PBEsol predicts that the Li_Cu defect (next to 6 Co, 2 Cu and 4 Pt) in Cu3Pt2Co3 (Pmmm, no. 47) (1-in-12 replacement) has a density of states within about 0.4 eV of the Fermi level of 1.110 states/eV per atom, a spin polarisation near the Fermi level of -67.68 %, a net spin moment of the cell of 24.31 μB and a largest spin moment on one atom of 1.847 μB. r2SCAN gives the Si_Ga defect (3-fold site) in SnGa5Ba5 (P-6m2, no. 187) (1-in-20 replacement) a density of states within about 0.4 eV of the Fermi level of 0.323 states/eV per atom. HSE06 predicts that the neutral C_i defect in Al8HfSc3 (P3m1, no. 156) (36-site supercell) has a density of states within about 0.4 eV of the Fermi level of 0.365 states/eV per atom. PBEsol predicts that the Sn_Si defect in Fe5Si (P-3m1, no. 164) (1-in-6 replacement) (remark: doubtful: the average over energy may be far from the value at the Fermi level itself, and can even change the other way) has a density of states within about 0.4 eV of the Fermi level of 0.873 states/eV per atom and a spin polarisation near the Fermi level of -1.11 %. r2SCAN predicts that the neutral V_Ti defect in AlPtTi (P6_3/mmc, no. 194) (36-site supercell) has a density of states within about 0.4 eV of the Fermi level of 0.688 states/eV per atom. r2SCAN predicts that the Ni_Pt defect in GaPt2Mg (P4/mmm, no. 123) (1-in-16 replacement) has a density of states within about 0.4 eV of the Fermi level of 0.253 states/eV per atom. PBEsol gives ZrSc2N2 (R-3m, no. 166) a density of states within about 0.4 eV of the Fermi level of 0.537 states/eV per atom. r²SCAN+SOC predicts that the Si_Ga defect in InGeGaTe3 (P3m1, no. 156) (1-in-4 replacement) (remark: doubtful) has a density of states within about 0.4 eV of the Fermi level of 0.330 states/eV per atom. r2SCAN predicts that the Ni_Cu defect (site 2 of 3) in Cu2O3 (Cmmm, no. 65) (1-in-12 replacement) has a density of states within about 0.4 eV of the Fermi level of 0.403 states/eV per atom, a spin polarisation near the Fermi level of -5.78 %, a net spin moment of the cell of 7.899 μB and a largest spin moment on one atom of 0.691 μB. rVV10 predicts that the Sc_Ti defect in 1T-TiTe2 (1-in-9 replacement) has a density of states within about 0.4 eV of the Fermi level of 0.489 states/eV per atom. HSEsol predicts that the Pt_Ir defect (next to 6 Gd and 3 In) in InIrGd (P31m, no. 157) (1-in-9 replacement) has a density of states within about 0.4 eV of the Fermi level of 0.524 states/eV per atom, a spin polarisation near the Fermi level of 10.24 %, a net spin moment of the cell of 64.67 μB and a largest spin moment on one atom of 7.123 μB. MVS predicts that the Co_Si defect (site 2 of 2) in Pd2Si (P31m, no. 157) (1-in-9 replacement) has a density of states within about 0.4 eV of the Fermi level of 0.357 states/eV per atom, a spin polarisation near the Fermi level of -27.74 %, a net spin moment of the cell of 3.154 μB and a largest spin moment on one atom of 2.282 μB. optB86b-vdW gives CoRhIrTa (P-1, no. 2) a density of states within about 0.4 eV of the Fermi level of 0.712 states/eV per atom. HSE06 gives Nb3TaHf2N6 (P3m1, no. 156) a density of states within about 0.4 eV of the Fermi level of 0.187 states/eV per atom. PBEsol gives the neutral V_Cr defect (site 1 of 2) in AlCr4Nb5 (P4/mmm, no. 123) (40-site supercell) a density of states within about 0.4 eV of the Fermi level of 0.956 states/eV per atom. LDA gives Pt3Ru2Cr (Amm2, no. 38) a density of states within about 0.4 eV of the Fermi level of 1.102 states/eV per atom.